crystal	symmetry	theory	⟨d⟩ from the Hg site to its 6 NNs [angstrom]
monoclinic Hg₄SSeTe₂	C2/m	r2SCAN meta-GGA	2.942
monoclinic MgHgPbSnTe₄	P2/m	r2SCAN meta-GGA	3.068
monoclinic SnHg₂STe₂	C2/m	r2SCAN meta-GGA	3.049